Computed values

| Formula | Symmetry | System | Theory | Remark | Theoretical largest spacing between adjacent energy levels near the Fermi level [eV] | Theoretical HOMO-LUMO gap [eV] | M_tot per cell [Bohr magnetons] | Largest single-site spin moment (m_max) [Bohr magnetons] |
|---|---|---|---|---|---|---|---|---|
| mercury manganese oxide (HgMnO3) | R-3 | neutral interstitial manganese (Mn_i), 30-site supercell | HSE06 hybrid DFT | doubtful: the moment doesn't fit the electron count, so bands are partly filled on this k-mesh | 1.500 | 0.000 | 4.249 | 4.478 |